Simulation summary

formula & space group & functional & mean plasma frequency [eV] \\
\hline
Ti2Rh & I4/mmm & r2SCAN, from the Fermi surface & 3.98 \\
NiCuAl & Cmcm & r2SCAN, from the Fermi surface & 6.04 \\
ZrCo2Si2 & I4/mmm & r2SCAN, from the Fermi surface & 4.45 \\
LaGaAl3 & I4mm & r2SCAN, from the Fermi surface & 5.07 \\
LuMn6Al6 & Imm2 & r2SCAN, from the Fermi surface & 1.82 \\
Ni4Cu3Al & I4/mmm & r2SCAN, from the Fermi surface & 4.43 \\
Cu4Al3 & R-3 & r2SCAN, from the Fermi surface & 6.01 \\
Ca2Rh3Si & R-3m & r2SCAN, from the Fermi surface & 4.33 \\
La2MgNi9 & R3m & r2SCAN, from the Fermi surface & 2.18 \\
NaCo2Al9 & P6/mmm & r2SCAN, from the Fermi surface & 3.64 \\
PuNi3-type YIr3 & - & r2SCAN, from the Fermi surface & 3.12 \\
ThIr & Cmcm & r2SCAN, from the Fermi surface & 5.66 \\
Hf2Co2Ga & P4/mbm & r2SCAN, from the Fermi surface & 2.90 \\
Sr2NiRh2 & Cmce & r2SCAN, from the Fermi surface & 3.18 \\
CaRh & Cmcm & r2SCAN, from the Fermi surface & 4.11 \\
Fe2Co2Al7 & I4/mmm & r2SCAN, from the Fermi surface & 2.12 \\
Rh4GaSi3 & R3 & r2SCAN, from the Fermi surface & 3.03 \\
Sc6Co5 & I4/mmm & r2SCAN, from the Fermi surface & 3.64 \\
Er2Rh12Ge7 & P-6 & r2SCAN, from the Fermi surface & 2.10 \\
DyCuPb & P6_3mc & r2SCAN, from the Fermi surface & 2.03 \\
Ta2Ni3Ge & P6_3/mmc & r2SCAN, from the Fermi surface & 3.20 \\
Co3Al3Si & R-3m & r2SCAN, from the Fermi surface & 5.45 \\
ScCo & Pm-3m & r2SCAN, from the Fermi surface & 3.52 \\
Heusler Co2MnGa & Fm-3m & r2SCAN, from the Fermi surface & 3.18 \\